First-principles data

[HSE] Au2SO4 (#21): calculated smallest direct gap = 2.13 eV